Computed values

Task: estimate the PBEsol on HSE06 geometries result for a manganese interstitial (Mn<sub>i</sub>) in Si (charge +1, spin 2, about C3v symmetry, nucleus: Si with 4 Si at 2.34 to 2.41 Å and 1 Mn at 2.47 Å, 2.47 Å from the atom with the most spin, mean of 3 alike).
Answer: integrated spin magnetization in the atom's Voronoi volume 0.082 electrons